* α-cristobalite SiO2(101) with 4.9 single Si-OH groups per nm², reaction O-Fe(iPr-amd)* + H2S → O-Fe(SH)* + HiPr-amd (co-reactant's ligand exchange; following O-H* + Fe(iPr-amd)2 → O-Fe(iPr-amd)* + HiPr-amd; the grafted Fe is bonded to one O and one OH of the surface; iPr-amd = N,N'-diisopropylacetamidinato), 1.63 nm² supercell: RPBE//r²SCAN+rVV10 (remark: not checked against measurements) adsorption energy before reaction, E(adsorbed) − E(separated) -0.19 eV, net reaction energy including product desorption, from separated reactants to separated products -0.60 eV, energy of the separated products relative to the separated reactants, at the best site found -0.71 eV, reaction energy to the adsorbed product state, referenced to the separated reactants, before desorption -1.08 eV, desorption energy of the gaseous product 0.48 eV